Calculated properties

Calculations on Ga2Al2SbAs3 (R3m) (+1.5% biaxial strain in the (11-20) plane) with DFT-PBEsol yield a lattice constant a of 8.266 Å, a lattice constant c of 20.36 Å, a density of 4.518 g/cm³, a mean distance to the nearest neighbour of 2.503 Å, a shortest distance from Ga to its first shell of neighbours of 2.489 Å and a longest distance from Ga to its first shell of neighbours of 2.616 Å.